Calculated properties

With DFT (PBEsol), we obtain for InGa6P4Sb3 [Cm] a spectral reflectance at 589 nm of 43.96 %, an optical constant n at 589 nm of 4.527, a k (589 nm) of 1.328, an optical constant n at 193 nm of 0.883 and a k (193 nm) of 2.478. Calculations on Ru2Si [P-62m] with SCAN yield a spectral reflectance at 589 nm of 64.75 %, an optical constant n at 589 nm of 2.653, a k (589 nm) of 4.094, an optical constant n at 193 nm of 1.845 and a k (193 nm) of 1.946. With DFT (PBEsol), we obtain for Yb4Sb2O [I4/mmm] (using the Yb4As2O cell parameters) a spectral reflectance at 589 nm of 35.05 %, an optical constant n at 589 nm of 3.522, a k (589 nm) of 1.115, an optical constant n at 193 nm of 1.609 and a k (193 nm) of 1.818. Calculations on Ba2HfNbSe6 [P4/mmm] with SOGGA yield a spectral reflectance at 589 nm of 36.52 %, an optical constant n at 589 nm of 2.321, a k (589 nm) of 1.897, an optical constant n at 193 nm of 1.548 and a k (193 nm) of 1.647. Calculations on YLuC3N6 [Cm] with HSE06+BSE yield a spectral reflectance at 589 nm of 14.19 % and an optical constant n at 589 nm of 2.209. With v2-sregTM, we obtain for Ca4HfPtO8 [P2/m] (-4.5% (010) biaxial strain) a spectral reflectance at 589 nm of 16.78 %, an optical constant n at 589 nm of 2.388, a k (589 nm) of 0.016, an optical constant n at 193 nm of 2.303 and a k (193 nm) of 0.994. Calculations on Si-V (P6/mmm symmetry prior to optimization) with r2SCAN+D4 yield a spectral reflectance at 589 nm of 60.47 %, an optical constant n at 589 nm of 2.827, a k (589 nm) of 3.736, an optical constant n at 193 nm of 0.542 and a k (193 nm) of 2.919. In the lab, Si (Fd-3m) shows a refractive index of 3.5 (at 1300 nm). With DFT (r2SCAN), we obtain for Al2F3 [C2/m] a spectral reflectance at 589 nm of 9.026 %, an optical constant n at 589 nm of 1.615, a k (589 nm) of 0.512, an optical constant n at 193 nm of 1.313 and a k (193 nm) of 0.359. With SCAN, we obtain for Pd4Au5 [C2/m] a spectral reflectance at 589 nm of 62.91 %, an optical constant n at 193 nm of 1.494 and a k (193 nm) of 1.514. With DFT (PBEsol), we obtain for PbNiBiF [P4/nmm] (-0.75% uniaxial strain along [001]) a spectral reflectance at 589 nm of 48.88 %, an optical constant n at 589 nm of 2.851, a k (589 nm) of 2.735, an optical constant n at 193 nm of 1.018 and a k (193 nm) of 1.946. Calculations on Cd5HgO6 [C2/m] (+0.8% biaxial strain in the (001) plane) with DFT (PBEsol) yield a spectral reflectance at 589 nm of 24.13 %, an optical constant n at 589 nm of 2.764, a k (589 nm) of 0.637, an optical constant n at 193 nm of 1.767 and a k (193 nm) of 1.274. With DFT (PBEsol), we obtain for CaMgGe [P-62m] (uniaxial strain ε = +0.8% along [0001]) a spectral reflectance at 589 nm of 60.53 %, an optical constant n at 589 nm of 4.206, a k (589 nm) of 3.941, an optical constant n at 193 nm of 0.794 and a k (193 nm) of 1.798. With OFR2, we obtain for Ru2BiO6 [P-31m] (+2% biaxial strain in the (0001) plane) a spectral reflectance at 589 nm of 22.43 %, an optical constant n at 589 nm of 2.553, a k (589 nm) of 0.735, an optical constant n at 193 nm of 2.027 and a k (193 nm) of 1.583. With DFT (PBEsol), we obtain for In2AlP3 [C2/m] (+2.25% equibiaxial strain in (001), other strain components zero) a spectral reflectance at 589 nm of 57.82 %, an optical constant n at 589 nm of 4.184, a k (589 nm) of 3.578, an optical constant n at 193 nm of 0.844 and a k (193 nm) of 2.490. With DFT (PBEsol), we obtain for BaNiCl6 [R-3m] (at 4 GPa) (remark: doubtful: two programs disagree under PBEsol) a spectral reflectance at 589 nm of 28.35 %. Calculations on La5CoSn [P4/mmm] (-1.2% (001) biaxial strain) with DFT (PBEsol) yield a spectral reflectance at 589 nm of 62.79 %, an optical constant n at 589 nm of 2.831, a k (589 nm) of 3.970, an optical constant n at 193 nm of 0.805 and a k (193 nm) of 2.125.